## Fe2O5As [No. 141]
r2SCAN results
ρ_calc: 4.58 g/cm^3
decomposition energy (negative if stable): 56 meV atom⁻¹
cohesive energy per atom: 4.78 eV per atom
DOS at the Fermi level: 0.12 per eV per atom

## MgBaAsH [No. 31]
r2SCAN results
ρ_calc: 4.42 g/cm^3
cohesive energy per atom: 3.23 eV per atom

## MoTe3 [No. 44]
r2SCAN+D4 results
ρ_calc: 5.14 g/cm^3
decomposition energy (negative if stable): 354 meV atom⁻¹
DOS at the Fermi level: 0.53 per eV per atom

## Tl3Ho5 [No. 140]
r2SCAN results
ρ_calc: 10.57 g/cm^3
decomposition energy (negative if stable): 29 meV atom⁻¹
DOS at the Fermi level: 0.46 per eV per atom

## ordered LiMg0.5Cd0.5As [No. 115]
r2SCAN results
ρ_calc: 4.15 g/cm^3
decomposition energy (negative if stable): 2 meV atom⁻¹
cohesive energy per atom: 2.69 eV per atom

## FeLaCaH5 [No. 44]
r2SCAN results
ρ_calc: 4.34 g/cm^3
decomposition energy (negative if stable): 105 meV atom⁻¹
cohesive energy per atom: 3.31 eV per atom

## Ti7O9 [P-6]
PBE results
ρ_calc: 5.22 g/cm^3
decomposition energy (negative if stable): 24 meV atom⁻¹
cohesive energy per atom: 6.81 eV per atom
DOS at the Fermi level: 0.05 per eV per atom

## K9I8 [No. 164]
r2SCAN+rVV10 results
ρ_calc: 2.94 g/cm^3
decomposition energy (negative if stable): 13 meV atom⁻¹
cohesive energy per atom: 2.75 eV per atom
DOS at the Fermi level: 0.06 per eV per atom